formula	space group	system	functional	result
ordered CaSe0.8Te0.2	Immm, No. 71	-	r2SCAN	frequency of the lowest Γ-point optical mode (negative values denote imaginary frequencies) 69.99 cm-1; mean electronic dielectric constant ε_∞ 5.267; polarization-averaged long-wavelength refractive index 2.295
ordered Hf0.5Ti0.5Au	P4mm, No. 99	-2.25% biaxial strain in the (001) plane	r2SCAN	frequency of the lowest Γ-point optical mode (negative values denote imaginary frequencies) 100.2 cm-1
FeAlGe	P4/nmm, No. 129	+2.25% shear strain between [110] and [001]	r2SCAN	computed bandgap 0.00 eV
ordered Mg2Si0.5Ge0.5O4	F-43m, No. 216	-	PET-MAD-S 1.6 (machine-learned potential)	atomic volume 9.7 Å³/atom